a-InGaZnO (In:Ga:Zn = 1:1:2), O atom (neighbours Ga at 1.80 Å (which has 3 O), Zn at 1.94 Å (4 O), Zn at 1.96 Å (4 O); 3.21 Å from the defect) at an O vacancy (charge +1; the missing O was bonded to 1 In, 1 Ga and 2 Zn; nearest metals Zn at 1.8 Å, Ga at 1.9 Å, In at 2.2 Å, Zn at 2.4 Å and In at 3.4 Å) / LAK on r2SCAN geometries (remark: a learned potential made the glass; it may ionize in a larger cell; this form is never the stable one in HSE06) / s-orbital spin population in the atom's PAW sphere 0.003 electrons / p-projected spin density integrated over the atomic PAW sphere 0.068 electrons
a-InGaZnO (In:Ga:Zn = 2:1:2), In atom (neighbours O at 2.14, 2.14, 2.15, 2.16 and 2.18 Å; nearest metal Zn at 2.93 Å; 4.56 Å from the defect) at an O vacancy (charge +1; the missing O was bonded to 2 In and 1 Zn; nearest metals In at 2.0 Å, In at 2.1 Å, Zn at 2.3 Å, Zn at 2.9 Å and Ga at 3.6 Å) / HSE06 on r2SCAN geometries (remark: a learned potential made the glass; it may ionize in a larger cell; this form is never the stable one in HSE06) / s-orbital spin population in the atom's PAW sphere 0.004 electrons / p-projected spin density integrated over the atomic PAW sphere 0.000 electrons / d-orbital spin population in the atom's PAW sphere 0.000 electrons
gallium zinc oxide (amorphous, 1 Ga per 1 Zn), Ga atom (neighbours O at 1.81, 1.81, 1.84 and 1.92 Å; nearest metal Zn at 2.90 Å; 3.27 Å from the defect) at an O vacancy (charge +1; the missing O was bonded to 1 Ga and 2 Zn; nearest metals Ga at 1.6 Å, Zn at 1.6 Å, Zn at 2.5 Å, Ga at 3.3 Å and Ga at 3.3 Å) / r2SCAN meta-GGA (remark: a learned potential made the glass; this form is never the stable one in HSE06) / s-orbital spin population in the atom's PAW sphere 0.002 electrons / p-projected spin density integrated over the atomic PAW sphere 0.002 electrons / d-orbital spin population in the atom's PAW sphere 0.002 electrons
a-InGaZnO (In:Ga:Zn = 2:3:1), In atom (neighbours O at 2.06, 2.10, 2.20, 2.20, 2.45 and 2.48 Å; nearest metal Ga at 3.01 Å; 5.13 Å from the defect) at an O vacancy (charge +1; the missing O was bonded to 1 In and 2 Ga; nearest metals Ga at 1.8 Å, In at 2.3 Å, Ga at 2.6 Å, Ga at 3.4 Å and Ga at 3.8 Å) / HSE06 on r2SCAN geometries (remark: a learned potential made the glass; this form is never the stable one in HSE06) / s-orbital spin population in the atom's PAW sphere 0.002 electrons / p-projected spin density integrated over the atomic PAW sphere 0.001 electrons / d-orbital spin population in the atom's PAW sphere 0.001 electrons
a-InGaZnO (In:Ga:Zn = 1:2:1), Ga atom (neighbours O at 1.82, 1.83 and 1.87 Å; nearest metal Ga at 2.95 Å; 1.88 Å from the defect) at an O vacancy (charge +1; the missing O was bonded to 3 Ga; nearest metals Ga at 1.7 Å, Ga at 1.9 Å, Ga at 2.6 Å, Ga at 3.4 Å and Zn at 3.4 Å) / LAK on r2SCAN geometries (remark: a learned potential made the glass; this form is never the stable one in HSE06) / s-orbital spin population in the atom's PAW sphere 0.052 electrons / p-projected spin density integrated over the atomic PAW sphere 0.074 electrons / d-orbital spin population in the atom's PAW sphere 0.010 electrons
amorphous InGaZnO4 of low density (5.53 g/cm³), In atom (neighbours O at 2.10, 2.17, 2.17, 2.23, 2.26 and 2.32 Å; nearest metal Zn at 3.03 Å; 4.86 Å from the defect) at an O vacancy (charge +1; the missing O was bonded to 2 In and 1 Zn; nearest metals In at 2.1 Å, In at 2.1 Å, Zn at 2.7 Å, Zn at 3.6 Å and Zn at 3.7 Å) / LAK on r2SCAN geometries (remark: a learned potential made the glass; it may ionize in a larger cell; this form is never the stable one in HSE06) / s-orbital spin population in the atom's PAW sphere 0.007 electrons / p-projected spin density integrated over the atomic PAW sphere 0.004 electrons / d-orbital spin population in the atom's PAW sphere 0.001 electrons
indium zinc oxide (amorphous, 1 In per 3 Zn), O atom (neighbours Zn at 1.94 Å (which has 3 O), Zn at 1.94 Å (4 O), Zn at 2.01 Å (5 O), Zn at 2.18 Å (5 O); 2.71 Å from the defect) at an O vacancy holding two H (charge +1; as two H on metals; the missing O was bonded to 1 In and 3 Zn; nearest metals Zn at 1.9 Å, Zn at 2.1 Å, Zn at 2.2 Å, In at 2.4 Å and Zn at 3.0 Å) / r2SCAN meta-GGA (remark: a learned potential made the glass; the structure isn't a minimum in HSE06; this form is never the stable one in HSE06) / s-orbital spin population in the atom's PAW sphere 0.001 electrons / p-projected spin density integrated over the atomic PAW sphere 0.064 electrons
gallium zinc oxide (amorphous, 5 Ga per 1 Zn), O atom (neighbours Ga at 1.82 Å (which has 4 O), Ga at 1.97 Å (6 O), Ga at 2.01 Å (4 O); 2.64 Å from the defect) at an O vacancy (charge +1; the missing O was bonded to 3 Ga; nearest metals Ga at 1.9 Å, Ga at 2.1 Å, Ga at 2.2 Å, Zn at 2.9 Å and Ga at 3.0 Å) / HSE06 on r2SCAN geometries (remark: a learned potential made the glass; it may ionize in a larger cell; this form is never the stable one in HSE06) / s-orbital spin population in the atom's PAW sphere 0.010 electrons / p-projected spin density integrated over the atomic PAW sphere 0.043 electrons
a-InGaZnO (In:Ga:Zn = 3:1:1), In atom (neighbours O at 1.98, 2.04, 2.09 and 2.10 Å; nearest metal In at 3.06 Å; 2.56 Å from the defect) at an O vacancy (charge +1; the missing O was bonded to 4 In; nearest metals In at 2.1 Å, In at 2.2 Å, In at 2.6 Å, In at 2.6 Å and In at 3.7 Å) / r2SCAN meta-GGA (remark: a learned potential made the glass; the structure isn't a minimum in HSE06; it may ionize in a larger cell; this form is never the stable one in HSE06) / s-orbital spin population in the atom's PAW sphere 0.004 electrons / p-projected spin density integrated over the atomic PAW sphere -0.001 electrons / d-orbital spin population in the atom's PAW sphere 0.000 electrons
a-InGaZnO (In:Ga:Zn = 1:3:2), O atom (neighbours Ga at 1.89 Å (which has 5 O), Ga at 1.92 Å (3 O), Zn at 1.96 Å (4 O), Zn at 2.25 Å (5 O); 3.26 Å from the defect) at an O vacancy holding one H (charge 0; as H on metal; the missing O was bonded to 2 Ga and 1 Zn; nearest metals Ga at 1.7 Å, Ga at 1.8 Å, Zn at 2.0 Å, Ga at 3.5 Å and Zn at 3.6 Å) / r2SCAN meta-GGA (remark: a learned potential made the glass; this form is never the stable one in HSE06) / s-orbital spin population in the atom's PAW sphere 0.004 electrons / p-projected spin density integrated over the atomic PAW sphere 0.044 electrons
indium zinc oxide (amorphous, 5 In per 1 Zn), O atom (neighbours In at 2.15 Å (which has 6 O), In at 2.18 Å (5 O), In at 2.20 Å (4 O), In at 2.56 Å (6 O); 3.33 Å from the defect) at an O vacancy (charge +1; the missing O was bonded to 3 In; nearest metals In at 2.1 Å, In at 2.5 Å, In at 2.6 Å, In at 3.1 Å and In at 3.3 Å) / r2SCAN meta-GGA (remark: a learned potential made the glass; it may ionize in a larger cell; this form is never the stable one in HSE06) / s-orbital spin population in the atom's PAW sphere 0.008 electrons / p-projected spin density integrated over the atomic PAW sphere 0.049 electrons
a-InGaZnO (In:Ga:Zn = 4:1:1), O atom (neighbours Ga at 1.88 Å (which has 5 O), In at 2.09 Å (4 O), In at 2.11 Å (6 O); 3.06 Å from the defect) at an O vacancy (charge +1; the missing O was bonded to 3 In and 1 Zn; nearest metals In at 2.2 Å, In at 2.3 Å, Zn at 2.6 Å, In at 2.6 Å and Ga at 3.3 Å) / LAK on r2SCAN geometries (remark: a learned potential made the glass; it may ionize in a larger cell; this form is never the stable one in HSE06) / s-orbital spin population in the atom's PAW sphere 0.006 electrons / p-projected spin density integrated over the atomic PAW sphere 0.039 electrons
a-InGaZnO (In:Ga:Zn = 10:1:1), O atom (neighbours In at 2.16 Å (which has 5 O), In at 2.17 Å (4 O), In at 2.20 Å (5 O), In at 2.28 Å (6 O); 2.92 Å from the defect) at an O vacancy (charge +1; the missing O was bonded to 3 In; nearest metals In at 2.0 Å, In at 2.2 Å, In at 2.3 Å, In at 3.1 Å and In at 3.6 Å) / HSE06 on r2SCAN geometries (remark: a learned potential made the glass; it may ionize in a larger cell; this form is never the stable one in HSE06) / s-orbital spin population in the atom's PAW sphere 0.007 electrons / p-projected spin density integrated over the atomic PAW sphere 0.045 electrons
amorphous In-Ga-Zn oxide (In:Ga:Zn = 1:4:1), Zn atom (neighbours O at 1.98, 2.02, 2.07, 2.09 and 2.26 Å; nearest metal Zn at 2.87 Å; 4.93 Å from the defect) at an O vacancy (charge +1; the missing O was bonded to 1 In and 2 Ga; nearest metals In at 1.4 Å, Ga at 1.8 Å, Ga at 3.2 Å, Ga at 3.3 Å and Ga at 3.4 Å) / LAK on r2SCAN geometries (remark: a learned potential made the glass; this form is never the stable one in HSE06) / s-orbital spin population in the atom's PAW sphere 0.003 electrons / p-projected spin density integrated over the atomic PAW sphere 0.003 electrons / d-orbital spin population in the atom's PAW sphere 0.002 electrons
a-InGaZnO (In:Ga:Zn = 1:3:6), Zn atom (neighbours O at 1.98, 2.00, 2.03 and 2.10 Å; nearest metal Ga at 3.19 Å; 2.49 Å from the defect) at interstitial H (charge 0; as H on metal; nearest metals Zn at 1.7 Å, In at 2.3 Å, Zn at 2.5 Å, Ga at 2.6 Å and Ga at 3.2 Å) / HSE06 on r2SCAN geometries (remark: a learned potential made the glass; the structure isn't a minimum in HSE06; this form is never the stable one in HSE06) / s-orbital spin population in the atom's PAW sphere -0.002 electrons / p-projected spin density integrated over the atomic PAW sphere -0.002 electrons / d-orbital spin population in the atom's PAW sphere 0.001 electrons
amorphous Ga2O3, Ga atom (neighbours O at 1.91, 1.91, 1.91 and 1.92 Å; nearest metal Ga at 2.90 Å; 1.66 Å from the defect) at an O vacancy (charge +1; the missing O was bonded to 3 Ga; nearest metals Ga at 1.7 Å, Ga at 2.0 Å, Ga at 2.3 Å, Ga at 3.3 Å and Ga at 3.3 Å) / HSE06 on r2SCAN geometries (remark: a learned potential made the glass; this form is never the stable one in HSE06) / s-orbital spin population in the atom's PAW sphere 0.034 electrons / p-projected spin density integrated over the atomic PAW sphere 0.047 electrons / d-orbital spin population in the atom's PAW sphere 0.018 electrons
indium zinc oxide (amorphous, 1 In per 1 Zn), In atom (neighbours O at 2.11, 2.16, 2.19, 2.20, 2.26 and 2.37 Å; nearest metal Zn at 2.92 Å; 5.16 Å from the defect) at an O vacancy (charge +1; the missing O was bonded to 2 In and 2 Zn; nearest metals Zn at 1.9 Å, In at 2.0 Å, In at 2.1 Å, Zn at 2.3 Å and Zn at 3.1 Å) / r2SCAN meta-GGA (remark: a learned potential made the glass; it may ionize in a larger cell; this form is never the stable one in HSE06) / s-orbital spin population in the atom's PAW sphere 0.003 electrons / p-projected spin density integrated over the atomic PAW sphere 0.001 electrons / d-orbital spin population in the atom's PAW sphere 0.000 electrons
a-InGaZnO (In:Ga:Zn = 1:1:4), O atom (neighbours Zn at 1.89 Å (which has 3 O), Zn at 1.95 Å (4 O), Zn at 1.99 Å (4 O), Zn at 2.19 Å (4 O); 2.89 Å from the defect) at an O vacancy holding one H (charge 0; as H on metal; the missing O was bonded to 4 Zn; nearest metals Zn at 1.5 Å, Zn at 2.3 Å, Zn at 2.9 Å, Zn at 3.1 Å and Zn at 3.2 Å) / HSE06 on r2SCAN geometries (remark: a learned potential made the glass; it may ionize in a larger cell; this form is never the stable one in HSE06) / s-orbital spin population in the atom's PAW sphere 0.006 electrons / p-projected spin density integrated over the atomic PAW sphere 0.036 electrons
a-InGaZnO (In:Ga:Zn = 2:1:1), Ga atom (neighbours O at 1.86 and 1.88 Å; H at 1.78 Å; nearest metal Zn at 2.97 Å; 1.78 Å from the defect) with the most spin in its sphere at an O vacancy holding one H (charge 0; as H on metal; the missing O was bonded to 1 In, 1 Ga and 1 Zn; nearest metals Zn at 2.0 Å, Ga at 2.2 Å, In at 2.2 Å, Ga at 3.0 Å and Zn at 3.5 Å) / r2SCAN meta-GGA (remark: a learned potential made the glass; the structure isn't a minimum in HSE06; it may ionize in a larger cell; this form is never the stable one in HSE06) / s-orbital spin population in the atom's PAW sphere 0.141 electrons / p-projected spin density integrated over the atomic PAW sphere 0.109 electrons / d-orbital spin population in the atom's PAW sphere 0.004 electrons
indium gallium oxide (amorphous, 1 In per 5 Ga), Ga atom (neighbours O at 1.83 and 1.85 Å; H at 1.58 Å; nearest metal In at 3.11 Å; 1.58 Å from the defect) at an O vacancy holding one H (charge 0; as H on metal; the missing O was bonded to 3 Ga; nearest metals Ga at 1.8 Å, Ga at 2.1 Å, Ga at 2.3 Å, Ga at 3.2 Å and Ga at 3.3 Å) / HSE06 on r2SCAN geometries (remark: a learned potential made the glass; it may ionize in a larger cell; this form is never the stable one in HSE06) / s-orbital spin population in the atom's PAW sphere 0.037 electrons / p-projected spin density integrated over the atomic PAW sphere 0.071 electrons / d-orbital spin population in the atom's PAW sphere 0.012 electrons
a-InGaZnO (In:Ga:Zn = 5:1:3), In atom (neighbours O at 2.15, 2.16, 2.16, 2.19 and 2.29 Å; nearest metal In at 3.13 Å; 2.47 Å from the defect) at an O vacancy (charge +1; the missing O was bonded to 2 In, 1 Ga and 1 Zn; nearest metals Ga at 2.1 Å, In at 2.2 Å, In at 2.5 Å, Zn at 2.5 Å and In at 3.5 Å) / LAK on r2SCAN geometries (remark: a learned potential made the glass; the structure isn't a minimum in HSE06; it may ionize in a larger cell; this form is never the stable one in HSE06) / s-orbital spin population in the atom's PAW sphere 0.023 electrons / p-projected spin density integrated over the atomic PAW sphere 0.015 electrons / d-orbital spin population in the atom's PAW sphere 0.005 electrons
amorphous Ga-Zn oxide (Ga:Zn = 1:5), Zn atom (neighbours O at 1.94, 1.96 and 1.98 Å; nearest metal Ga at 2.80 Å; 1.84 Å from the defect) at an O vacancy (charge +1; the missing O was bonded to 1 Ga and 3 Zn; nearest metals Ga at 1.7 Å, Zn at 1.8 Å, Zn at 2.8 Å, Zn at 2.8 Å and Zn at 3.1 Å) / HSE06 on r2SCAN geometries (remark: a learned potential made the glass; this form is never the stable one in HSE06) / s-orbital spin population in the atom's PAW sphere 0.026 electrons / p-projected spin density integrated over the atomic PAW sphere 0.045 electrons / d-orbital spin population in the atom's PAW sphere 0.018 electrons
a-InGaZnO (In:Ga:Zn = 4:2:3), O atom (neighbours Ga at 1.87 Å (which has 3 O), Zn at 2.08 Å (5 O), In at 2.12 Å (6 O), In at 2.28 Å (6 O); 3.2 Å from the defect) at an O vacancy (charge +1; the missing O was bonded to 1 In, 1 Ga and 1 Zn; nearest metals Ga at 1.9 Å, Zn at 2.4 Å, In at 2.5 Å, Zn at 2.9 Å and In at 3.5 Å) / LAK on r2SCAN geometries (remark: a learned potential made the glass; it may ionize in a larger cell; this form is never the stable one in HSE06) / s-orbital spin population in the atom's PAW sphere 0.006 electrons / p-projected spin density integrated over the atomic PAW sphere 0.042 electrons
indium zinc oxide (amorphous, 1 In per 2 Zn), O atom (neighbours Zn at 1.97 Å (which has 4 O), Zn at 2.02 Å (4 O), Zn at 2.03 Å (4 O), In at 2.10 Å (4 O); 3.08 Å from the defect) at an O vacancy (charge +1; the missing O was bonded to 1 In and 3 Zn; nearest metals Zn at 1.7 Å, In at 1.8 Å, Zn at 2.2 Å, Zn at 2.7 Å and In at 3.2 Å) / HSE06 on r2SCAN geometries (remark: a learned potential made the glass; it may ionize in a larger cell; this form is never the stable one in HSE06) / s-orbital spin population in the atom's PAW sphere 0.009 electrons / p-projected spin density integrated over the atomic PAW sphere 0.076 electrons